Compound, Symmetry, System, Method, Remark, Result
bare m-WO3(001) with adsorbed MoF6, -, "not dissociated, surface concentration 0.92E14 cm-2", r2SCAN+rVV10, -, "slab deformation energy 0.06 eV; adsorbate deformation energy 0.07 eV; interaction energy of the strained adsorbate and surface in the distortion/interaction analysis -0.83 eV; E_ads,nl (nonlocal dispersion part of the adsorption energy) -0.35 eV"
LaF3 surface with (0001) orientation, -, "reaction La* + F* + CH4(g) → La(CH3)* + HF(g) at a top La atom (originally bonded to 9 F), periodic surface cell, 1.33 nm² in area", r2SCAN+rVV10, not checked against measurements, ligand uptake energy (negative = exothermic) 3.04 eV
gas-phase ion-pair production with cation rearrangement (e⁻ + VH4 → VH3⁺ + H⁻ + e⁻), -, -, B2GP-PLYP-D3(BJ)//ωB97X-D3(BJ), not checked against measurements, thermodynamic energy threshold E_thr at 0 K 7.82 eV
monoclinic HfO2, P21/c, "F on O's site next to a vacancy of O, charge -1, on the O site with 4 Hf at 2.14 to 2.25 Å and the O site with 3 Hf at 2.04 to 2.14 Å, atom: F with 3 Hf at 2.11 to 2.25 Å and 4 O at 2.52 to 2.73 Å, part of the defect", PBEsol ΔSCF on r2SCAN geometries, "such values missed their lab check, which had only other elements", F 1s BE shift referenced to the fluorine-on-oxygen defect with charge +1 -0.68 eV
"near-interface dangling-bond defect on a Si atom bonded to three O atoms, in SiO2 on (001) silicon (model 4)", -, "3.3 Å into the amorphous SiO2 from interface 1, total charge 0, reaction: Si• + H2 → Si-H + H", r2SCAN+rVV10, one path at one site in one model; the same calculation in HSE06 missed its lab check, forward reaction barrier 0.51 eV
amorphous In-Ga-Zn-O (In:Ga:Zn = 1:4:1), -, "Ga atom (neighbours O at 1.83, 1.85 and 1.86 Å; H at 1.70 Å; nearest metal Ga at 2.99 Å; 1.7 Å from the defect) at an O vacancy holding one H (charge +1; as H on metal; the missing O was bonded to 1 In and 2 Ga; nearest metals Ga at 1.7 Å, Ga at 1.9 Å, In at 2.2 Å, Ga at 3.4 Å and In at 3.4 Å)", DFT (r2SCAN), "not checked against measurements; a learned potential made the glass; without the cell's charged background, about 0.2 eV higher per unit of positive charge; with the core hole its sign may differ", initial-state contribution to the Ga 1s binding energy shift from the average over Ga atoms in the defect-free film 0.85 eV; initial-state Ga 1s core-level binding energy shift relative to the same atom in the defect-free structure 0.67 eV
low-density amorphous InGaZnO4 (4.75 g/cm³), -, "In atom (bonded to 5 O; 3.41 Å from the defect) at an O vacancy holding one H (charge +1; as H on metal; the missing O was bonded to 2 Ga and 1 Zn; nearest metals Zn at 2.0 Å, Ga at 2.5 Å, Ga at 3.3 Å, In at 3.6 Å and In at 3.7 Å)", HSE06 on r2SCAN geometries, "such values missed their lab check, which had only other elements; a learned potential made the glass; includes a lasting rearrangement of the glass", indium-115 quadrupolar coupling C_Q 268 MHz
"NH2/NH-terminated β-Si3N4(0001) (6.0 and 6.0 nm⁻², respectively)", -, "reaction N-SiH2Cl* + NH2 → N-SiHCl* + NH3 (hydrogen abstraction by a radical; following N-H* + SiH2Cl2 → N-SiH2Cl* + HCl; the grafted Si is bonded to one NH of the surface), simulation box cross-sectional area: 1.50 nm2", transition-state theory on HSE06-D3(BJ)//r2SCAN+rVV10 with a CCSD(T) cluster correction, not checked against measurements, log10(k_f/s⁻¹) at 300 °C starting from the adsorbed pre-reaction complex 9.7
the reaction Al(CH3CH(CH2)CH3)3Cl* + Ti(CH3)Cl2* → Al(CH3CH(CH2)CH3)2Cl* + Ti(CH3CH(CH2)CH3)(CH3)Cl2* on Al-terminated γ-TiAl(110), -, -, harmonic transition-state theory on optB88-vdW//rev-vdW-DF2, the same calculation in rev-vdW-DF2 missed its lab check on barriers, "log10(k_f/s⁻¹) at 200 °C, per site at unit coverages 2.2; log10(k_f/s⁻¹) at 300 °C, per site at unit coverages 3.9; log10(k_f/s⁻¹) at 400 °C, per site at unit coverages 5.1; log10 of the reverse rate constant in s⁻¹ at 300 °C, per site at unit coverages 1.2"
3C-SiC, F-43m, "Na on C's site, charge +3, Na relaxed off the site", HSE06 (partly with r2SCAN force constants) + T-matrix, "not checked against measurements; the defect's scattering is probably a little low; a weak resonance can come from the cell's size; from a small supercell, whose images affect the defect strongly; rough, as an atom is too loosely held to be harmonic", resonant frequency of phonon–defect scattering 1.8 THz
gas-phase reaction GaF3(NCMe) → GaF3 + MeCN, -, NCMe: acetonitrile, ωB97M-V//PBE0-D3(BJ), this method missed its lab check, "bond dissociation enthalpy at 298 K 109.6 kJ mol⁻¹; ΔG (298 K, 1 bar) 70 kJ mol⁻¹; ΔG (500 K, 1 bar) 42 kJ mol⁻¹; ΔG (700 K, 1 bar) 13 kJ mol⁻¹"
the gas-phase reaction Zr(vinyl)(OMe)3 → Zr(OMe)3 + vinyl, -, -, PBE0-D3(BJ), -, Zr-C bond distance to the departing ligand in the reactant complex 2.239 angstrom; total Wiberg-Mayer bond index to the leaving ligand 0.79; relaxed bond stiffness (inverse compliance) of the bond being cleaved 184 N/m; atoms-in-molecules (AIM) charge on the leaving ligand in the reactant -0.59 e; electronic dissociation energy to unrelaxed fragments 373 kJ mol⁻¹
wurtzite AlN co-doped with B (8.33% of cation sites) and La (8.33% of cation sites), -, "cell and ions relaxed to zero stress, single Al40B4La4N48 SQS cell", hybrid DFT (HSE06), the same calculation in r2SCAN+rVV10 missed its lab check, "thickness-extensional coupling factor squared, k_t² 8.1 %"
CH3O* dissociation into CH3* and O* on the Si-terminated C49-TiSi2(021) surface (a < c < b), -, -, optB88-vdW//rev-vdW-DF2, not checked against measurements, ΔE_rxn (species adsorbed separately) -1.21 eV
Zn-doped SrTiO3 perovskite (1 Zn replacing Sr per 8 f.u.), -, "stress-free, space group Amm2, pseudocubic axes a ≤ b ≤ c", r2SCAN+rVV10, "this method missed its lab check; the cell is polar, so this may be a frozen ferroelectric's response; omits the quantum motion that keeps real SrTiO3 non-polar", wavenumber of the soft transverse optical phonon polarised along a 86 cm⁻¹; ω_soft (E ∥ b) 160 cm⁻¹; frequency of the soft mode polarized along c 160 cm⁻¹; fraction of the a-axis ionic permittivity due to the soft mode 0.48; ratio of the soft-mode dielectric strength to the ionic permittivity along b 0.13; c-axis soft-mode contribution normalized to the c-axis ionic dielectric constant 0.13
gas-phase dissociation InMe2(OiPr) → InMe(OiPr) + CH3, -, -, r2SCAN-D4//ωB97X-D3(BJ), not checked against measurements, BDE at 0 K 2.32 eV
gaseous SiMe2(tBu)⁺, -, "singlet, cation of: (tert-butyl)dimethylsilicon", ωB97X-D3(BJ), -, Hirshfeld charge q(Si) 0.66 e; charge per CH3 ligand (Hirshfeld) 0.07 e; Hirshfeld charge on the tert-butyl group 0.19 e
Ti2GaC MAX phase, P63/mmc, r2SCAN structure, r2SCAN + SOC, -, ballistic conductance per unit area across the (0001) plane 0.184 ×10¹⁵ S/m²; ballistic conductance per unit area across the (10-10) plane 0.538 ×10¹⁵ S/m²; ballistic conductance per unit area across the (11-20) plane 0.514 ×10¹⁵ S/m²; ballistic conductance per unit area across the (10-11) plane 0.532 ×10¹⁵ S/m²
amorphous HfO2/amorphous SiO2 heterostructure, -, O atom (bonded to 3 Hf at 2.02 to 2.08 Å; 1.3 Å into the amorphous HfO2 from the interface) in a stack, hybrid DFT (HSE06), one small model of the interface, IAO partial charge on O in the ground state -0.74 e
gas-phase ion-pair dissociation e⁻ + BClBr → BBr⁺ + Cl⁻ + e⁻, -, -, CCSD(T)//ωB97X-D3(BJ), not checked against measurements, thermodynamic energy threshold E_thr at 0 K 9.59 eV
the gas-phase dissociative ionization e⁻ + SnOI → SnI + O⁺ + 2 e⁻, -, -, CCSD(T)//ωB97X-D3(BJ), not checked against measurements, thermodynamic energy threshold E_thr at 0 K 16.82 eV
gas-phase addition MoO2(acac)2 + HCl → MoO(acac)2(OH)Cl, -, acac: acetylacetonate, transition-state theory with Eckart tunneling on r2SCAN-D4//ωB97X-D3(BJ), "not checked against measurements; part of the path wasn't followed, so the barrier may be higher; may be far slower at low pressure", "log10 k at 100 °C (high-pressure limit, k in cm³ molecule⁻¹ s⁻¹) -21.8; log10 k at 200 °C (high-pressure limit, k in cm³ molecule⁻¹ s⁻¹) -20.2; log10 k at 300 °C (high-pressure limit, k in cm³ molecule⁻¹ s⁻¹) -19.1; log10 k at 400 °C (high-pressure limit, k in cm³ molecule⁻¹ s⁻¹) -18.4"
"gas-phase dissociative electron attachment e⁻ + 1,3,5-C6H3F3 → C6H3F2 (SMILES Fc1c[c]cc(F)c1) + F⁻", -, "parent molecule: 1,3,5-trifluorobenzene", CCSD(T)//ωB97X-D3(BJ), not checked against measurements, thermodynamic energy threshold E_thr at 0 K 2.03 eV
gas-phase reaction WBr4 + SiH4 → WHBr3 + SiH3Br, -, -, transition-state theory on r2SCAN-D4//PBE0-D3(BJ), not checked against measurements; oxidative addition wasn't searched, log10 of the rate per molecule in s⁻¹ at a co-reactant partial pressure of 100 Pa and 200 °C -4.7; log10 of the rate per molecule in s⁻¹ at a co-reactant partial pressure of 100 Pa and 300 °C -3.2; log10 of the rate per molecule in s⁻¹ at a co-reactant partial pressure of 100 Pa and 400 °C -2.2
Rh, Fm-3m, "cleavage through a sheet of Si on Rh sites in the (111) plane, 4.0 Si per nm² or 1 per 4 primitive cells of the plane, neutral cell, cut between atomic planes 2.19 Å apart", DFT (r2SCAN), this method missed its lab check, "change in relaxed work of separation per Si atom (bulk-to-surface segregation energy, negative if embrittling) -0.46 eV; relative change in relaxed work of separation with respect to the pure crystal -6.5 %"
Ru/Si-terminated RuSi(110) (CsCl structure) with one Si atom at a depth of 2.1 Å replaced by Ta, -, -, RPBE on rescaled rev-vdW-DF2 geometries, the same calculation in rev-vdW-DF2 missed its lab check on pure metals, E_f(Ta_Si) with respect to solid Ta and Si 0.11 eV; energy of the impurity at this site relative to the same kind of site 4.2 Å deep (negative means more stable here) -0.34 eV
hydroxylated monoclinic ZrO2(-111) with 4.5 bridging OH nm⁻², -, "reaction [C2H5O]* + Ru(EtCp)2 → EtCp* + [C2H5O]Ru(EtCp) (Ru(EtCp)2 = bis(ethylcyclopentadienyl)ruthenium) at a full inhibitor layer of ethanol (bound by EtOH + OH* → C2H5O* + H2O; 4.5 per nm²), less one molecule per cell,, 1.33 nm² surface unit cell, gas-phase pressure of 10 Pa", transition-state theory on r2SCAN+rVV10, "not checked against measurements; a higher saddle may lie on the way; from a constrained structure, not a true saddle; the constraint may raise the top; with estimated vibrations", "log₁₀ of the Arrhenius prefactor for the surface reaction starting from the adsorbed state, in s⁻¹, at 250 °C 12.5; log10(k/s⁻¹) from the adsorbed state at 250 °C -24.7"
amorphous In-Ga-Zn oxide (In:Ga:Zn = 2:1:1), -, "O atom (neighbours Ga at 1.84 Å (which has 4 O), Zn at 2.00 Å (4 O), In at 2.27 Å (5 O), In at 2.29 Å (5 O); 2.46 Å from the defect) at an O vacancy (charge +1; the missing O was bonded to 3 In and 1 Ga; nearest metals In at 1.9 Å, In at 2.0 Å, Ga at 2.4 Å, In at 2.8 Å and Zn at 3.3 Å)", LAK on r2SCAN geometries, not checked against measurements; a learned potential made the glass; it may ionize in a larger cell; this form is never the stable one in HSE06, ¹⁷O Fermi contact term -65.1 MHz; ¹⁷O HFC tensor principal value of least magnitude -57.7 MHz; ¹⁷O hyperfine coupling A_yy (intermediate-magnitude principal value) -57.9 MHz; ¹⁷O hyperfine coupling A_zz (largest-magnitude principal value) -79.7 MHz
SiO2 with an underlying Si3N4 layer, -, Si atom (bonded to 3 O at 1.62 to 1.67 Å and 1 Si at 2.35 Å; 1.4 Å from the defect's centre; 3.1 Å into the amorphous SiO2 from the interface) at an O vacancy (charge 0; 4.0 Å into the amorphous SiO2 from the interface) in a stack, PBEsol ΔSCF on HSE06 geometries, atoms' shifts narrowly missed their lab check; one small model of the interface; the frozen core made Si's shifts 12% too large in test molecules, "Si 2p core-level shift relative to the same atom in the defect-free structure -0.52 eV; ΔE_B^initial(Si 2p) vs. the same atom without the defect -0.11 eV; Si 2p chemical shift due to final-state effects, relative to the same atom in the defect-free system -0.41 eV"
"first intermediate in the aqueous cleavage of the In-O bond of In(OH)2(H2O)-OGa(OH)2(H2O) (a cluster model of an oxide of In, Ga, Zn or Sn, such as IGZO or ITO) by oxalic acid", -, "3 further explicit waters, etchant at 1 mol/L, a path on which the metal first binds the new group; at this point: with the bond whole and a new group other than water on the metal", B3LYP-D4/C-PCM, -, In–O_LG distance (LG: leaving group) 2.127 angstrom
CaF2, Fm-3m, B on F's site, r2SCAN with HSE06 band edges, the host's gap may be too narrow, transition level ε(-/2-) measured from the VBM 8.90 eV; transition level ε(-/2-) measured down from the CBM 0.54 eV
cubic RhSi, P213, "suspended 0.84 nm diameter [100]-oriented nanowire, 20-atom Rh10Si10 repeat unit", PBEsol on rescaled r2SCAN geometries, -, density of states at the Fermi level 0.446 states/(eV atom)